DFT results

Task: estimate the r2SCAN+rVV10 result for Fm-3m Pd(100) on P-4m2 AlInAs2(001) [zincblende (100)].
Answer: shortest distance across 2.41 Å and interface dipole 1.08 eV

Task: estimate the r2SCAN+rVV10 result for LaCrO3(110)/trigonal SiO2(10-10).
Answer: shortest distance across 1.61 Å

Q: What does r2SCAN with HSE06 band edges give for the interface between ScTa and a-ZrO2 (remark: a learned potential made the glass; doubtful)?
A: The hole barrier is 4.24 eV.

Task: estimate the r2SCAN+rVV10 with HSE06 band edges result for berlinite-structured GaPO4(01−12) covered by Pd(111).
Answer: electron barrier 2.84 eV

Task: estimate the r2SCAN+rVV10 result for V5Si3(110)/Au(110), lattice match 2.
Answer: work of separation 3.36 J/m², shortest distance across 2.44 Å and contact potential -1.02 eV

Task: estimate the r2SCAN+rVV10 with HSE06 band edges result for Cmc21 Mg2PN3(100) on P21212 As2SO6(001).
Answer: valence offset (film less substrate) 1.37 eV and conduction offset (film less substrate) 0.803 eV

Q: What does r2SCAN+rVV10 give for MoB2(10-11)/Lu2O3(100)?
A: The shortest distance across is 1.44 Å and the interface dipole is 0.926 eV.

Q: What does r2SCAN+rVV10 with HSE06 band edges give for Sr-terminated orthorhombic perovskite-structured SrHfO3(010) covered by Ru(0001)?
A: The electron barrier is 2.43 eV.